First-principles data

r2SCAN meta-GGA predicts that tetragonal Er-V-Ga compound ErV2Ga4 (space group I4/mmm, No. 139) has a permittivity at 633 nm (ε1) of 14 and a permittivity at 633 nm (ε2) of 24. r2SCAN meta-GGA predicts that tetragonal Fe-Ni-Al compound Fe2NiAl4 (space group I4/mmm, No. 139) has a permittivity at 633 nm (ε1) of -7.0 and a permittivity at 633 nm (ε2) of 21. r2SCAN meta-GGA gives monoclinic La-Y-Ru compound La2Y3Ru2 (space group C2/m, No. 12) a permittivity at 633 nm (ε1) of 1.1 and a permittivity at 633 nm (ε2) of 21. r2SCAN meta-GGA gives cubic zirconium arsenide Zr4As3 (space group I-43d, No. 220) a permittivity at 633 nm (ε1) of -2.9 and a permittivity at 633 nm (ε2) of 18. r2SCAN meta-GGA predicts that Pt5Zn (space group C2/m) has a permittivity at 633 nm (ε1) of -19 and a permittivity at 633 nm (ε2) of 22. r2SCAN meta-GGA gives orthorhombic Na4Zn2GeSi (space group Amm2, No. 38) a permittivity at 633 nm (ε1) of 20 and a permittivity at 633 nm (ε2) of 14. r2SCAN meta-GGA predicts that monoclinic erbium iron silicide Er2FeSi2 (space group C2/m, No. 12) has a permittivity at 633 nm (ε1) of 3.0 and a permittivity at 633 nm (ε2) of 18. r2SCAN+rVV10 predicts that cubic La6Sn2NF (space group Fm-3m, No. 225) has a permittivity at 633 nm (ε1) of -1.0 and a permittivity at 633 nm (ε2) of 16. r2SCAN meta-GGA predicts that ScZrPd2 (space group P4/mmm) has a permittivity at 633 nm (ε1) of -8.7 and a permittivity at 633 nm (ε2) of 7.7. r2SCAN+rVV10 predicts that triclinic gold tin telluride AuSnTe3 (space group P-1, No. 2) has a permittivity at 633 nm (ε1) of 9.8 and a permittivity at 633 nm (ε2) of 13. r2SCAN meta-GGA predicts that B2 ScZn has a permittivity at 633 nm (ε1) of 1.7 and a permittivity at 633 nm (ε2) of 17. r2SCAN meta-GGA gives orthorhombic strontium palladium phosphide SrPdP2 (space group Cmcm, No. 63) a permittivity at 633 nm (ε1) of -4.0 and a permittivity at 633 nm (ε2) of 7.3. r2SCAN meta-GGA gives trigonal Li3CmBi2 (space group P-3m1, No. 164) a permittivity at 633 nm (ε1) of 13 and a permittivity at 633 nm (ε2) of 14. r2SCAN meta-GGA gives rhombohedral Mg-In-Ga compound MgIn8Ga6 (space group R-3, No. 148) a permittivity at 633 nm (ε1) of -28 and a permittivity at 633 nm (ε2) of 28. r2SCAN meta-GGA gives trigonal Sc-Pd-Sn compound Sc2Pd4Sn3 (space group P-3m1, No. 164) a permittivity at 633 nm (ε1) of -2.6 and a permittivity at 633 nm (ε2) of 14. r2SCAN meta-GGA gives hexagonal yttrium nickel boride YNi3B2 (space group P6/mmm, No. 191) a permittivity at 633 nm (ε1) of -4.7 and a permittivity at 633 nm (ε2) of 13. r2SCAN meta-GGA predicts that hexagonal Sm-Mg-Tl compound SmMgTl (space group P-62m, No. 189) has a permittivity at 633 nm (ε1) of 1.5 and a permittivity at 633 nm (ε2) of 26. r2SCAN meta-GGA predicts that Ti2SbP (space group R3m) has a permittivity at 633 nm (ε1) of 3.4 and a permittivity at 633 nm (ε2) of 18. r2SCAN meta-GGA predicts that V6RuRh (space group Cmmm) has a permittivity at 633 nm (ε1) of -11 and a permittivity at 633 nm (ε2) of 32. r2SCAN meta-GGA gives monoclinic Mg-Rh-Cu compound Mg8RhCu2 (space group C2/m, No. 12) a permittivity at 633 nm (ε1) of -11 and a permittivity at 633 nm (ε2) of 17. r2SCAN meta-GGA gives hexagonal Sc3RhPdGa3Ge (space group P-6, No. 174) a permittivity at 633 nm (ε1) of 2.3 and a permittivity at 633 nm (ε2) of 23. r2SCAN meta-GGA predicts that BaLa2Rh9 (space group R-3m) has a permittivity at 633 nm (ε1) of -10 and a permittivity at 633 nm (ε2) of 28. r2SCAN meta-GGA predicts that monoclinic palladium indium telluride Pd8InTe2 (space group C2/m, No. 12) has a permittivity at 633 nm (ε1) of -7.7 and a permittivity at 633 nm (ε2) of 22. r2SCAN meta-GGA predicts that orthorhombic Mg-Cu-Zn compound Mg5Cu6Zn (space group Immm, No. 71) has a permittivity at 633 nm (ε1) of -10 and a permittivity at 633 nm (ε2) of 20. r2SCAN meta-GGA predicts that orthorhombic Ca-Cu-Ga compound Ca3Cu9Ga2 (space group Immm, No. 71) has a permittivity at 633 nm (ε1) of -8.9 and a permittivity at 633 nm (ε2) of 9.8. r2SCAN meta-GGA predicts that tetragonal La-Ag-Ga-Al compound La2Ag4Ga3Al (space group P-4m2, No. 115) has a permittivity at 633 nm (ε1) of -7.9 and a permittivity at 633 nm (ε2) of 16. r2SCAN meta-GGA gives ZrTiMo14 (space group Cmmm) a permittivity at 633 nm (ε1) of -2.9 and a permittivity at 633 nm (ε2) of 30. r2SCAN meta-GGA gives orthorhombic Sc-Pd-Al compound ScPdAl2 (space group Cmcm, No. 63) a permittivity at 633 nm (ε1) of -3.0 and a permittivity at 633 nm (ε2) of 18. r2SCAN meta-GGA predicts that tetragonal lanthanum nickel gold nitride La2NiAuN (space group P4/mmm, No. 123) has a permittivity at 633 nm (ε1) of -2.7 and a permittivity at 633 nm (ε2) of 16. r2SCAN meta-GGA predicts that tetragonal Mg-Ru-Al compound MgRu2Al3 (space group P4/mmm, No. 123) has a permittivity at 633 nm (ε1) of 9.5 and a permittivity at 633 nm (ε2) of 19. r2SCAN meta-GGA gives monoclinic ruthenium arsenide Ru2As3 (space group C2/m, No. 12) a permittivity at 633 nm (ε1) of 13 and a permittivity at 633 nm (ε2) of 20. r2SCAN meta-GGA gives Ni2In-type MnFeGe a permittivity at 633 nm (ε1) of -0.45 and a permittivity at 633 nm (ε2) of 18.